Crystal; Case; Functional; Remark; Net Hf growth per cycle (100 °C) [atoms/nm²]; Net Si growth per cycle (100 °C) [atoms/nm²]; Net Hf growth per cycle (200 °C) [atoms/nm²]; Net Si growth per cycle (200 °C) [atoms/nm²]; Net Hf growth per cycle (300 °C) [atoms/nm²]; Net Si growth per cycle (300 °C) [atoms/nm²]
thermal ALD of HfSi on Si-terminated HfSi(210) (axes b < c < a) from HfI4, then SiH4, then H2; doses: 10 Pa for 2 s then 100 Pa for 10 s then 100 Pa for 10 s, with 5 s purges; a mean-field microkinetic model on RPBE//rev-vdW-DF2 (worse than guessing on published processes); "this model missed its lab check; no growth of HfSi; that may be false, as this functional puts deposition too far uphill"; 0.00; 0.00; 0.00; 0.00; 0.00; 0.00